First-principles data

According to PBEsol+DMFT, Ni₅Pt₂Fe₂ (C2/m) has a maximum PM-phase persistent d-shell moment of 2.461 Bohr magnetons and a maximum equal-time d-shell moment of 2.726 Bohr magnetons. At the PBEsol+DMFT level, CoIrZr (Imma) (-1.5% biaxial strain parallel to (010)) shows a maximum PM-phase persistent d-shell moment of 0.318 Bohr magnetons, a maximum equal-time d-shell moment of 1.506 Bohr magnetons and a quasiparticle mass enhancement factor m*/m_b of 1.304. At the PBEsol+DMFT level, Ir₂Ag₃Ti₃ (R3̄m) shows a maximum PM-phase persistent d-shell moment of 0.256 Bohr magnetons, a maximum equal-time d-shell moment of 1.636 Bohr magnetons and a quasiparticle mass enhancement factor m*/m_b of 1.186. At the PBEsol+DMFT level, Au₁₁Mn₃ (C2/m) shows a maximum PM-phase persistent d-shell moment of 3.898 Bohr magnetons and a maximum equal-time d-shell moment of 3.982 Bohr magnetons. According to PBEsol+DMFT, MnMoF₅ (C2/c) has a maximum PM-phase persistent d-shell moment of 4.915 Bohr magnetons and a maximum equal-time d-shell moment of 4.923 Bohr magnetons. At the PBEsol+DMFT level, Rh3NiAl6 (Amm2) shows a maximum PM-phase persistent d-shell moment of 0.068 Bohr magnetons, a maximum equal-time d-shell moment of 1.120 Bohr magnetons and a quasiparticle mass enhancement factor m*/m_b of 1.098. According to PBEsol+DMFT, Ir₆CrZr (P4/mmm) (using the TaCrIr₆ cell parameters) has a maximum PM-phase persistent d-shell moment of 0.756 Bohr magnetons, a maximum equal-time d-shell moment of 2.197 Bohr magnetons and a quasiparticle mass enhancement factor m*/m_b of 1.277. At the PBEsol+DMFT level, Rh (Fm3̄m) shows a maximum PM-phase persistent d-shell moment of 0.129 Bohr magnetons, a maximum equal-time d-shell moment of 1.327 Bohr magnetons and a quasiparticle mass enhancement factor m*/m_b of 1.223. At the PBEsol+DMFT level, CoFeSi (Pnma) (+1.2% biaxial strain parallel to (010)) shows a maximum PM-phase persistent d-shell moment of 0.843 Bohr magnetons, a maximum equal-time d-shell moment of 1.877 Bohr magnetons and a quasiparticle mass enhancement factor m*/m_b of 1.883. At the PBEsol+DMFT level, Bi₂PtPdO₈ (P2/m) shows a maximum PM-phase persistent d-shell moment of 0.220 Bohr magnetons, a maximum equal-time d-shell moment of 1.146 Bohr magnetons and a quasiparticle mass enhancement factor m*/m_b of 1.119. At the PBEsol+DMFT level, Co₂ZrEr (Fm3̄m) shows a maximum PM-phase persistent d-shell moment of 0.395 Bohr magnetons, a maximum equal-time d-shell moment of 1.470 Bohr magnetons and a quasiparticle mass enhancement factor m*/m_b of 1.659. According to PBEsol+DMFT, TiHf₃Ba₄O₁₁ (P4mm) has a maximum PM-phase persistent d-shell moment of 0.965 Bohr magnetons and a maximum equal-time d-shell moment of 1.447 Bohr magnetons. At the PBEsol+DMFT level, Ni₃S (C2/m) (at p = 15 GPa) shows a maximum PM-phase persistent d-shell moment of 0.155 Bohr magnetons, a maximum equal-time d-shell moment of 1.016 Bohr magnetons and a quasiparticle mass enhancement factor m*/m_b of 1.581. At the PBEsol+DMFT level, CrZr₄N₅ (R3̄m) (ε_[0001] = +3.6%, uniaxial) shows a maximum PM-phase persistent d-shell moment of 2.248 Bohr magnetons and a maximum equal-time d-shell moment of 2.649 Bohr magnetons. According to PBEsol+DMFT, RuCu4Au4 (I4/mmm) has a maximum PM-phase persistent d-shell moment of 0.655 Bohr magnetons, a maximum equal-time d-shell moment of 1.592 Bohr magnetons and a quasiparticle mass enhancement factor m*/m_b of 1.364. At the PBEsol+DMFT level, Ba2Mo2PO5 (P4/mmm) shows a maximum PM-phase persistent d-shell moment of 0.328 Bohr magnetons, a maximum equal-time d-shell moment of 1.742 Bohr magnetons and a quasiparticle mass enhancement factor m*/m_b of 1.307. According to PBEsol+DMFT, Fe₁₅Pd (Pm3̄m) has a maximum PM-phase persistent d-shell moment of 1.934 Bohr magnetons and a maximum equal-time d-shell moment of 2.424 Bohr magnetons. At the PBEsol+DMFT level, PdMnYGe₂ (I4̄m2) (using the YMnNiGe₂ cell parameters) shows a maximum PM-phase persistent d-shell moment of 2.789 Bohr magnetons and a maximum equal-time d-shell moment of 3.123 Bohr magnetons. According to PBEsol+DMFT, Co2B (I4/mcm) (+1.2% biaxial strain in the (001) plane) has a maximum PM-phase persistent d-shell moment of 0.442 Bohr magnetons, a maximum equal-time d-shell moment of 1.489 Bohr magnetons and a quasiparticle mass enhancement factor m*/m_b of 1.761. At the PBEsol+DMFT level, Al₄CuNi₃ (Pmmm) shows a maximum PM-phase persistent d-shell moment of 0.043 Bohr magnetons, a maximum equal-time d-shell moment of 0.935 Bohr magnetons and a quasiparticle mass enhancement factor m*/m_b of 1.117. According to PBEsol+DMFT, FeCo4Ga5 (P4/mmm) has a maximum PM-phase persistent d-shell moment of 1.522 Bohr magnetons, a maximum equal-time d-shell moment of 2.156 Bohr magnetons and a quasiparticle mass enhancement factor m*/m_b of 2.604. At the PBEsol+DMFT level, L12 TaCo3 (Pm-3m) shows a maximum PM-phase persistent d-shell moment of 0.218 Bohr magnetons, a maximum equal-time d-shell moment of 1.440 Bohr magnetons and a quasiparticle mass enhancement factor m*/m_b of 1.476. According to PBEsol+DMFT, Pd₇Co (Fm3̄m) has a maximum PM-phase persistent d-shell moment of 1.936 Bohr magnetons and a maximum equal-time d-shell moment of 2.005 Bohr magnetons. According to PBEsol+DMFT, Fe5Ni4Si3 (Imm2) (Imm2 order with 83% unlike pairs) has a maximum PM-phase persistent d-shell moment of 0.930 Bohr magnetons, a maximum equal-time d-shell moment of 1.898 Bohr magnetons and a quasiparticle mass enhancement factor m*/m_b of 2.000.